monoclinic gallium(III) oxide, In–vacancy complex (In$_\text{Ga}$–V$_\text{O}$), net charge 0, O and Ga sites with O–Ga bond lengths of 1.84–1.94 Å (×3) and 1.84–1.87 Å (×4) respectively
functional: r2SCAN
remark: such values missed their lab check, which had only other elements
initial-state Ga 2p core-level shift ΔE$_{B}$ with respect to the perfect crystal for the atom at 2.1 Å from the defect centre: 0.18 eV
initial-state Ga 2p core-level shift ΔE$_{B}$ with respect to the perfect crystal for the atom at 2.6 Å from the defect centre: 0.56 eV
initial-state Ga 2p core-level shift ΔE$_{B}$ with respect to the perfect crystal for the atom at 3.3 Å from the defect centre: -0.16 eV